Computed values

When H_i in a-In-Mg-O (In:Mg = 5:1) is calculated with HISS (remark: a learned potential made the glass; not checked against measurements; some of its traps are shallow in r2SCAN, and may ionise in a larger cell), the standard deviation over sites of the transition level (+1/-1) is 0.22 eV and the standard deviation over sites of the transition level (+1/-1, after any downhill hop at each charge) is 0.21 eV.

We ran r2SCAN on N-doped amorphous Ga-Zn-O (one N_O, Ga:Zn = 1:2) (remark: a learned potential made the glass; not checked against measurements, and a related check on crystals missed; a single hole may be bound too weakly) and found that its standard deviation over sites of the transition level (+1/0) is 0.41 eV, its standard deviation over sites of the transition level (0/-1) is 0.27 eV, its standard deviation over sites of the transition level above valence band (+1/0) is 0.42 eV and its standard deviation over sites of the transition level above valence band (0/-1) is 0.31 eV.

We ran DD-PBE0 on V_O defect in amorphous In-Sn-Zn oxide, In/Sn/Zn = 1/1/1 (remark: a learned potential made the glass; not checked against measurements; leaves out sites that trap nothing; some of its traps are shallow in r2SCAN, and may ionise in a larger cell) and found that its standard deviation over sites of the transition level (+2/0) is 0.43 eV, its standard deviation over sites of the transition level (+2/0, after any downhill hop at each charge) is 0.35 eV and its standard deviation over sites of the transition level (+2/0, with both charges kept at one site) is 0.33 eV.

When substitutional hydrogen on an oxygen site, H_O, in amorphous aluminum tin zinc oxide (Al:Sn:Zn = 1:2:4) is calculated with HISS (remark: a learned potential made the glass; not checked against measurements; some of its traps are shallow in r2SCAN, and may ionise in a larger cell; at some sites another trap is over 1 eV lower), the standard deviation over sites of the transition level (+1/-1) is 0.36 eV and the standard deviation over sites of the transition level (+1/-1, after any downhill hop at each charge) is 0.37 eV.